Calculated properties

* reaction chd* → cyclo[CH2CHCHCHCHCH]* + H* on Mo(110) precovered with 2.3 (Cp) per nm², 1.75 nm² cell, chd: 1,3-cyclohexadiene: rev-vdW-DF2 d_TS(C-H), breaking bond 1.50 Å, transition-state imaginary-mode wavenumber with immobile slab atoms, sign dropped 839 cm-1, Q_ads^TS (Bader, net) -1.11 e, ZPE correction to the forward barrier -0.11 eV
* a regular In-O bond near the interface of Al2O3 on cation-terminated In0.5Ga0.5As(001), 0.5 Å into the amorphous Al2O3 from interface 1, the upper cation-terminated (001) face of In0.5Ga0.5As against Al2O3, total charge 0, reaction: In-O + H2O → In-OH + H-O: r²SCAN + harmonic transition-state theory (remark: one path at one site in one model; only H's modes are counted, with one too many at the saddle; no tunnelling; not checked against measurements) forward H/D kinetic isotope effect at 125 °C 1.0, forward H/D kinetic isotope effect at 400 °C 1.0
* a-InGaZnO₄ with 6.9 surface OH sites per nm², band of the Si-O stretch of O bonded to Ga and Si (mixed with the Ga-O stretch of O bonded to Ga and Si; one mode per cell) at the reacting site before the step O-SiH3* + H2O → O-SiH2(OH)* + H2 (earlier: SiH3(NiPr2) binds at O-H and loses NiPr2 as HNiPr2), 1.2 nm² per periodic cell: rev-vdW-DF2 (remark: not checked against measurements; one small patch, and a learned potential made the glass) per-cell infrared absorption intensity for light polarized normal to the surface 37 km/mol
* amorphous gallium zinc oxide with an atomic Ga:Zn ratio of 2:1, H atom (neighbours Ga at 1.63 Å (which has 4 O), Zn at 1.75 Å (3 O); nearest O at 2.62 and 2.68 Å) at an O vacancy holding one H (charge -1; as H on metal; the missing O was bonded to 2 Ga and 1 Zn; nearest metals Ga at 1.6 Å, Zn at 1.8 Å, Ga at 3.1 Å, Zn at 3.4 Å and Ga at 3.5 Å): LAK on r²SCAN geometries (remark: such values missed their lab check, which had only other elements; a learned potential made the glass; metals trap two of the electrons) ²H quadrupole coupling constant C_Q 0.080 MHz, asymmetry parameter η of the electric field gradient tensor 0.24
* hafnon (HfSiO₄), V_O–B_Si, spin-1/2 center with charge 0, near-Cs symmetry: HSE06 hybrid DFT N↑ − N↓ summed over all B atoms 0.07 electrons, N↑ − N↓ summed over all Hf atoms 0.60 electrons, N↑ − N↓ summed over all O atoms 0.31 electrons, N↑ − N↓ summed over all Si atoms 0.01 electrons
* sapphire (Al₂O₃), Zn_Al–Cl_O, charge +1, spin 1/2, about C1 symmetry, nucleus: Cl with 3 Al at 2.14 to 2.25 Å and 1 Zn at 2.41 Å, part of the defect, 2.7 Å from the atom with the most spin: r²SCAN on HSE06 geometries (remark: the isotropic part lacks core polarization; in a test radical the isotropic part was over 25% off the all-electron value) a_iso(³⁵Cl) 0.41 MHz, anisotropic ³⁵Cl hyperfine parameter b (A∥ = a + 2b) 2.19 MHz
* H₂O₂ oxidation of the Ge–Ge linkage of Ge(GeH₃)₂(OH)-GeH₃ (a molecular model of germanium) in water, one-step oxidation pathway at c_etchant = 1 M, model with 3 additional explicit H₂O: PBE0-D3(BJ)/SMD//B3LYP-D4 (remark: this method missed its lab check) ΔG‡ relative to separated reactants for 2 Ge-O bonds forming, Ge-Ge bond breaking and O-O bond breaking, 25 °C 143.2 kJ/mol
* pristine (0001) facet of β-phase Si₃N₄, C atom (bonded to H and 2 C; one of 4 alike) of intact adsorbed ZrCp(NMe2)3, coverage = 0.67/nm2: PBEsol ΔSCF on r²SCAN+rVV10 geometries (remark: not checked against measurements; the surface is metastable, as it has a lower form; partly dissociated, with a bond stretched by over 18%) C 1s core-level shift (CLS) vs. C bonded to H, 2 C and Zr in gas-phase ZrCp(NMe2)3 -0.78 eV
* clean Co(0001) surface, surface Co atom (bonded to 9 Co, and to F of the adsorbate; level with the adsorbate-free surface's top heavy atom; one of 6 alike) beside reacted SF4 (split into F2S (on Co) and 2 × F (on Co)), coverage = 1.19/nm2: RPBE ΔSCF on r²SCAN+rVV10 geometries (remark: its lab check passed, but had no case like this; its calibration, in a metal, may not carry over; other products may be lower; about the mean of a spin-split line) Co 2p3/2 binding energy (referenced to the Fermi level, calibrated to one measured line) 778.14 eV
* hydrogenated amorphous silicon, with 10% H (modelled as H12Si108), reaction Si-Si + HBr → Si-Br + H-Si of one molecule with one Si-Si bond, lowest found in a search over such bonds: rev-vdW-DF2 on r²SCAN+rVV10 geometries (remark: the same calculation in r2SCAN+rVV10 missed its lab check on reaction energies; a learned potential made the glass; some cells of the glass have a lower form) reaction energy relative to the gas-phase molecule and the pristine glass (negative = exothermic) -1.55 eV
* glassy TiO₂, reaction Ti-O + CH3OH → Ti-OCH3 + H-O of one molecule with one Ti-O bond, attack at the Ti of one TiO6 unit, 1.96 Å bond taken as typical, leaving O shared by 3 Ti at 99° and 102° to this bond: r²SCAN on r²SCAN+rVV10 geometries (remark: not checked against measurements; a learned potential made the glass; other bonds change too; the search is unsure in glasses with a metal) insertion energy of the intact molecule from the gas phase to a site beside the bond in the empty glass 0.58 eV
* gallium nitride GaN, Li_Ga–F_N, charge +1, spin 1/2, about Cs symmetry, nucleus: Ga with 4 N at 1.92 to 1.96 Å, 1.95 Å from the atom with the most spin, mean of 2 alike: r²SCAN on HSE06 geometries C_Q(⁶⁹Ga) 14.6 MHz, N↑ − N↓ in the atom's Voronoi cell -0.007 electrons
* SiHCl₃* → SiHCl₂* + Cl* step on Si-terminated NbSi₂(101̄2) at a N(CH₃)₂ precoverage of 3.9 nm⁻², slab cell with a surface area of 1.53 nm²: harmonic transition-state theory on RPBE//rev-vdW-DF2 (remark: the barrier may be too low, as DFT didn't follow the whole path) log10 of the reactive sticking coefficient at 300 °C, neglecting site blocking by the layer -23.2
* interstitial C atom beneath the ZrSi₂(021) surface with Si termination, axes c < a < b, 1.6 C atoms/nm², most stable site 2.58–5.16 Å below the surface: rev-vdW-DF2 h_C above the clean-surface top atomic plane -4.42 Å, C–Si nearest-neighbour distance 1.92 Å, C–Zr nearest-neighbour distance 2.12 Å, Bader effective charge of C -2.26 e
* Mg_6/CoSi₂(111) (bare, Si-Co-Si-terminated), most stable isomer lying flat on the surface: r²SCAN+rVV10 shortest intracluster Mg–Mg distance 2.88 Å, d_min(Co_surf) 2.50 Å, Σm_Hirshfeld over the cluster atoms (spin only) 0.4 μ_B, adhesion energy from a single-point free-cluster reference at the supported geometry (positive if bound) 13.13 eV
* ferroelectric orthorhombic HfO₂, Zr_Hf–Zr_Hf, charge -1, spin 1/2, about C1 symmetry, nucleus: Hf with 7 O at 2.06 to 2.23 Å, 3.51 Å from the atom with the most spin: HSE06 hybrid DFT (remark: hardly checked against measurements for such a metal; the electron may be partly the host's own; the isotropic part lacks core polarization) isotropic component of the ¹⁷⁷Hf hyperfine tensor 27.2 MHz, axial part (A∥ − A_iso)/2 of the ¹⁷⁷Hf hyperfine tensor -0.71 MHz